Formula; System; Method; Remark; Result
amorphous Ga-Zn oxide (Ga:Zn = 1:1); "Zn atom (bonded to 4 O; to 5 O without the defect; 2.39 Å from the defect) at an O vacancy holding one H (charge -1; as H on metal; the missing O was bonded to 2 Ga and 2 Zn; nearest metals Ga at 1.1 Å, Ga at 1.7 Å, Zn at 2.3 Å, Zn at 2.4 Å and Zn at 3.5 Å)"; HSE06 on r2SCAN geometries; "such values missed their lab check; a learned potential made the glass; metals trap two of the electrons"; quadrupole coupling C_Q of ⁶⁷Zn 14.3 MHz
non-crystalline In-Zn oxide of metal composition In:Zn = 1:5; Zn atom (bonded to 4 O at 1.92 to 2.44 Å), quenched, defect-free, sample ID 3; LAK on r2SCAN geometries; "such values missed their lab check; a learned potential made the glass"; quadrupole coupling C_Q of ⁶⁷Zn 43.0 MHz
amorphous In-Zn oxide (In:Zn = 1:3); "Zn atom (bonded to 4 O; 2.59 Å from the defect) at interstitial H (charge -1; as a hydroxyl; nearest metals In at 2.5 Å, Zn at 2.5 Å, Zn at 2.6 Å, Zn at 2.6 Å and Zn at 2.7 Å)"; HSE06 on r2SCAN geometries; "such values missed their lab check; a learned potential made the glass; it may ionize in a larger cell; metals trap two of the electrons, and in HSE06 such forms are almost never as stable as charge +1; includes a lasting rearrangement of the glass"; quadrupole coupling C_Q of ⁶⁷Zn 18.9 MHz
non-crystalline Ga-Zn oxide of metal composition Ga:Zn = 1:5; "Zn atom (bonded to 4 O; 3.03 Å from the defect) at interstitial H (charge -1; as H on metal; nearest metals Zn at 1.5 Å, Zn at 2.0 Å, Zn at 2.7 Å, Zn at 2.8 Å and Zn at 3.0 Å)"; HSE06 on r2SCAN geometries; "such values missed their lab check; a learned potential made the glass; usually not the lowest form at this charge"; quadrupole coupling C_Q of ⁶⁷Zn 27.3 MHz
amorphous Ga-Zn oxide (Ga:Zn = 1:2); "Zn atom (with a share of the trapped electrons; neighbours O at 1.97, 2.02 and 2.18 Å; nearest metal Zn at 2.45 Å; 1.6 Å from the defect) at an O vacancy with one H 3.9 Å away (charge -1; as H on metal; the missing O was bonded to 1 Ga and 3 Zn; the metals nearest to the vacant site are Zn at 1.5 Å, Zn at 1.6 Å, Zn at 1.8 Å, Zn at 2.0 Å and Zn at 3.3 Å)"; LAK on r2SCAN geometries; "such values missed their lab check; a learned potential made the glass; metals trap two of the electrons, and in HSE06 such forms are almost never as stable as charge +1"; "quadrupole coupling C_Q of ⁶⁷Zn -21.5 MHz; field-gradient asymmetry η 0.75"
non-crystalline In-Zn oxide of metal composition In:Zn = 1:2; "Zn atom (bonded to 4 O; 3.43 Å from the defect) at an O vacancy holding one H (charge -1; as H on metal; the missing O was bonded to 3 In and 1 Zn; nearest metals In at 2.2 Å, In at 2.2 Å, Zn at 2.3 Å, In at 2.3 Å and In at 3.1 Å)"; HSE06 on r2SCAN geometries; "such values missed their lab check; a learned potential made the glass; it may ionize in a larger cell; metals trap two of the electrons, and in HSE06 such forms are almost never as stable as charge +1"; quadrupole coupling C_Q of ⁶⁷Zn -26.8 MHz
amorphous In-Ga-Zn oxide (In:Ga:Zn = 2:1:3); "Zn atom (bonded to 4 O; 2.87 Å from the defect) at an O vacancy holding one H (charge -1; as H on metal; the missing O was bonded to 2 In and 2 Zn; nearest metals Zn at 1.5 Å, In at 1.7 Å, Zn at 2.1 Å, In at 2.5 Å and In at 3.5 Å)"; LAK on r2SCAN geometries; "such values missed their lab check; a learned potential made the glass; it may ionize in a larger cell; metals trap two of the electrons, and in HSE06 such forms are almost never as stable as charge +1"; quadrupole coupling C_Q of ⁶⁷Zn -18.7 MHz